Formula, Symmetry, Theory, Result
VO2, I4/m, r2SCAN+U, V RMS displacement per axis at 0 K 0.039 angstrom; O RMS displacement per axis at 0 K 0.053 angstrom
HfSe3, "P21/m, monoclinic", r2SCAN+rVV10, Hf RMS displacement per axis at 0 K 0.031 angstrom; Se RMS displacement per axis at 0 K 0.043 angstrom
CeMg2Si2-type Pd2BaAs2, -, r²SCAN, Ba RMS displacement per axis at 0 K 0.041 angstrom; Pd RMS displacement per axis at 0 K 0.046 angstrom; As RMS displacement per axis at 0 K 0.043 angstrom
ZrCrAgS4, "P2/m, monoclinic", r²SCAN, Ag RMS displacement per axis at 0 K 0.055 angstrom; Cr RMS displacement per axis at 0 K 0.044 angstrom; Zr RMS displacement per axis at 0 K 0.042 angstrom; S RMS displacement per axis at 0 K 0.050 angstrom
Fe2Ge3O8, "C2/m, monoclinic", r2SCAN+U, Fe RMS displacement per axis at 0 K 0.042 angstrom; Ge RMS displacement per axis at 0 K 0.033 angstrom; O RMS displacement per axis at 0 K 0.051 angstrom
BaPdS2O8, "C2/m, monoclinic", r²SCAN, Ba RMS displacement per axis at 0 K 0.042 angstrom; Pd RMS displacement per axis at 0 K 0.038 angstrom; S RMS displacement per axis at 0 K 0.046 angstrom; O RMS displacement per axis at 0 K 0.068 angstrom
Ba7Cl2F12, P-6, r²SCAN, Ba RMS displacement per axis at 0 K 0.038 angstrom; Cl RMS displacement per axis at 0 K 0.061 angstrom; F RMS displacement per axis at 0 K 0.069 angstrom
HoNaP2O7, "P21/c, monoclinic", r²SCAN, Na RMS displacement per axis at 0 K 0.070 angstrom; Ho RMS displacement per axis at 0 K 0.033 angstrom; P RMS displacement per axis at 0 K 0.041 angstrom; O RMS displacement per axis at 0 K 0.062 angstrom
CuBiO3, "Pnma, orthorhombic", r²SCAN, Bi RMS displacement per axis at 0 K 0.031 angstrom; Cu RMS displacement per axis at 0 K 0.038 angstrom; O RMS displacement per axis at 0 K 0.060 angstrom
Ca2P2Se6, "R-3, rhombohedral", r2SCAN+rVV10, Ca RMS displacement per axis at 0 K 0.056 angstrom; P RMS displacement per axis at 0 K 0.047 angstrom; Se RMS displacement per axis at 0 K 0.048 angstrom
rock-salt YN, Fm-3m, r²SCAN, Y RMS displacement per axis at 0 K 0.034 angstrom; N RMS displacement per axis at 0 K 0.056 angstrom
BaLi2SiS4, "I-42m, tetragonal", r²SCAN, Li RMS displacement per axis at 0 K 0.098 angstrom; Ba RMS displacement per axis at 0 K 0.040 angstrom; Si RMS displacement per axis at 0 K 0.048 angstrom; S RMS displacement per axis at 0 K 0.055 angstrom
Sr5Si2P6, "Pbam, orthorhombic", r2SCAN+rVV10, Sr RMS displacement per axis at 0 K 0.043 angstrom; Si RMS displacement per axis at 0 K 0.050 angstrom; P RMS displacement per axis at 0 K 0.051 angstrom
ω-Ti, -, r²SCAN, Ti RMS displacement per axis at 0 K 0.045 angstrom
CaSr2Te3, "P-3m1, trigonal", r2SCAN+rVV10, Sr RMS displacement per axis at 0 K 0.045 angstrom; Ca RMS displacement per axis at 0 K 0.055 angstrom; Te RMS displacement per axis at 0 K 0.041 angstrom
ZnCaGe2O6, "C2/c, monoclinic", r²SCAN, Ca RMS displacement per axis at 0 K 0.048 angstrom; Zn RMS displacement per axis at 0 K 0.044 angstrom; Ge RMS displacement per axis at 0 K 0.036 angstrom; O RMS displacement per axis at 0 K 0.059 angstrom
VCa3N3, "Cmcm, orthorhombic", r²SCAN, Ca RMS displacement per axis at 0 K 0.048 angstrom; V RMS displacement per axis at 0 K 0.038 angstrom; N RMS displacement per axis at 0 K 0.060 angstrom
CoTi2O10P2, "P21/c, monoclinic", r2SCAN+U, Co RMS displacement per axis at 0 K 0.041 angstrom; Ti RMS displacement per axis at 0 K 0.038 angstrom; P RMS displacement per axis at 0 K 0.038 angstrom; O RMS displacement per axis at 0 K 0.057 angstrom
YZnSn, P63/mmc, r²SCAN, Y RMS displacement per axis at 0 K 0.040 angstrom; Zn RMS displacement per axis at 0 K 0.047 angstrom; Sn RMS displacement per axis at 0 K 0.037 angstrom
CuSbAs2, "I-42d, tetragonal", r2SCAN+rVV10, Cu RMS displacement per axis at 0 K 0.049 angstrom; Sb RMS displacement per axis at 0 K 0.039 angstrom; As RMS displacement per axis at 0 K 0.044 angstrom
Li2B2S5, "Cmcm, orthorhombic", r²SCAN, Li RMS displacement per axis at 0 K 0.103 angstrom; B RMS displacement per axis at 0 K 0.066 angstrom; S RMS displacement per axis at 0 K 0.060 angstrom
ZrTl2S3, "P21/m, monoclinic", r2SCAN+rVV10, Tl RMS displacement per axis at 0 K 0.045 angstrom; Zr RMS displacement per axis at 0 K 0.041 angstrom; S RMS displacement per axis at 0 K 0.054 angstrom
Ag2FeSnS4, I-42m, r²SCAN, Ag RMS displacement per axis at 0 K 0.056 angstrom; Fe RMS displacement per axis at 0 K 0.050 angstrom; Sn RMS displacement per axis at 0 K 0.041 angstrom; S RMS displacement per axis at 0 K 0.055 angstrom
InS, "C2/m, monoclinic", r2SCAN+rVV10, In RMS displacement per axis at 0 K 0.043 angstrom; S RMS displacement per axis at 0 K 0.053 angstrom
tetragonal Ni2BaAs2, -, r²SCAN, Ba RMS displacement per axis at 0 K 0.041 angstrom; Ni RMS displacement per axis at 0 K 0.051 angstrom; As RMS displacement per axis at 0 K 0.045 angstrom
Y3Si6N11, "P4bm, tetragonal", r²SCAN, Y RMS displacement per axis at 0 K 0.037 angstrom; Si RMS displacement per axis at 0 K 0.038 angstrom; N RMS displacement per axis at 0 K 0.053 angstrom
scheelite-type MoCaO4, "I41/a, tetragonal", r²SCAN, Ca RMS displacement per axis at 0 K 0.048 angstrom; Mo RMS displacement per axis at 0 K 0.035 angstrom; O RMS displacement per axis at 0 K 0.060 angstrom
Na2O, "Fm-3m, cubic", r²SCAN, Na RMS displacement per axis at 0 K 0.063 angstrom; O RMS displacement per axis at 0 K 0.062 angstrom
Nd4O4Se3, "Amm2, orthorhombic", r²SCAN, Nd RMS displacement per axis at 0 K 0.033 angstrom; O RMS displacement per axis at 0 K 0.055 angstrom; Se RMS displacement per axis at 0 K 0.045 angstrom
Mn2GeS4, "Pnma, orthorhombic", r²SCAN, Mn RMS displacement per axis at 0 K 0.052 angstrom; Ge RMS displacement per axis at 0 K 0.041 angstrom; S RMS displacement per axis at 0 K 0.052 angstrom
ScAgCaS3, "P21/m, monoclinic", r²SCAN, Ag RMS displacement per axis at 0 K 0.054 angstrom; Ca RMS displacement per axis at 0 K 0.057 angstrom; Sc RMS displacement per axis at 0 K 0.049 angstrom; S RMS displacement per axis at 0 K 0.054 angstrom
Al7Ag2Ca3, "R-3m, rhombohedral", r²SCAN, Ca RMS displacement per axis at 0 K 0.052 angstrom; Ag RMS displacement per axis at 0 K 0.043 angstrom; Al RMS displacement per axis at 0 K 0.056 angstrom